HSE06+D3 gives a sheet of Po2Bi2S (space group R-3m) (2 layers) a mean nearest-neighbour (NN) spacing of 3.040 Å, a vertical distance between the top and bottom atoms of 17.25 Å and an average layer spacing d_avg of 10.16 Å.
r²SCAN predicts that the (001) surface of Ca8Y (space group I4/mmm) (10.9 Å film) has a mean nearest-neighbour (NN) spacing of 3.759 Å, a film thickness (nucleus to nucleus) of 8.287 Å and a min. internuclear distance of 3.642 Å.
r²SCAN predicts that a (100) slab of Nb-Pd compound Nb2Pd (space group #140) (film thickness 6.3 Å) has a mean nearest-neighbour (NN) spacing of 2.509 Å, a film thickness (nucleus to nucleus) of 4.128 Å and a min. internuclear distance of 2.476 Å.
r²SCAN predicts that the (100) surface of Cd2SnGeAs4 (space group I-42m) (14.7 Å film) has a mean nearest-neighbour (NN) spacing of 2.536 Å, a film thickness (nucleus to nucleus) of 14.90 Å and a min. internuclear distance of 2.457 Å.
r²SCAN predicts that a (100) slab of Nb-Au compound Nb8Au (space group #139) (film thickness 19.3 Å) has a mean nearest-neighbour (NN) spacing of 2.792 Å, a film thickness (nucleus to nucleus) of 17.90 Å and a min. internuclear distance of 2.629 Å.
r²SCAN predicts that a (100) slab of hafnium titanium boride (HfTiB4) (space group #119) (film thickness 4.8 Å) has a mean nearest-neighbour (NN) spacing of 1.954 Å, a film thickness (nucleus to nucleus) of 3.340 Å and a min. internuclear distance of 1.706 Å.
PBEsol predicts that a (0001) film of Co (cobalt) (around 15 angstroms thick, outermost cobalt swapped out for iron) has a mean nearest-neighbour (NN) spacing of 2.303 Å, a vertical distance between the top and bottom atoms of 13.52 Å and a nearest-neighbour distance from a substitution site to the rest of the slab of 2.400 Å.
HSE06 gives a (110) slab of lanthanum silver oxide (La3AgO6) (space group #10) (film thickness 12.7 Å) a mean nearest-neighbour (NN) spacing of 2.158 Å, a film thickness (nucleus to nucleus) of 11.55 Å and a min. internuclear distance of 1.975 Å.